According to DFT-PBEsol, Al2Cu4NbTi (No. 123) (+2% isotropic strain within the (001) plane) has a density of states within about 0.4 eV of the Fermi energy of 0.613 states/eV per atom, a spin polarization near the Fermi level of 1.84 %, a highest spin magnetic moment among all atomic sites of 0.484 μB and a mean biaxial stress (tension positive) of 2.006 GPa.
According to AM05, Co4NbTa (No. 164) has a density of states within about 0.4 eV of the Fermi energy of 1.452 states/eV per atom, a spin polarization near the Fermi level of -3.44 % and a highest spin magnetic moment among all atomic sites of 0.244 μB.